Computed values

Within ωB97M-V//PBE0-D3(BJ), the gas-phase reaction CF3CHO → CF2CO + HF (remark: not checked against measurements) is found to have a molar reaction enthalpy at 298 K of 194.9 kJ/mol. the gas-phase ligand exchange Cu(Me-amd) + Si2H6 → CuH + CH3NC(CH3)N(CH3)SiH2SiH3 (Me-amd: N,N'-dimethylacetamidinate) was studied in ωB97M-V//ωB97X-D3(BJ) (remark: not checked against measurements), where its ΔH of reaction at 298 K equals -13.9 kJ/mol, its Gibbs free energy of the products relative to the reactants at 100 °C and 1 bar equals -5.2 kJ/mol, its Gibbs free energy of the products relative to the reactants at 200 °C and 1 bar equals -2.3 kJ/mol, its Gibbs free energy of the products relative to the reactants at 300 °C and 1 bar equals 0.6 kJ/mol and its Gibbs free energy of the products relative to the reactants at 400 °C and 1 bar equals 3.5 kJ/mol.